Computed values

rhombohedral CaNbN2 [R-3m], compare: mixture by DFT-LDA -> LDA equilibrium volume 11.56 Å³/atom, LDA-calculated formation enthalpy ΔHf at 0 K -1.567 eV atom⁻¹
tetragonal Be2TeSe [I-42d], compare: mixture by DFT-LDA -> LDA equilibrium volume 18.80 Å³/atom, LDA-calculated formation enthalpy ΔHf at 0 K -0.566 eV atom⁻¹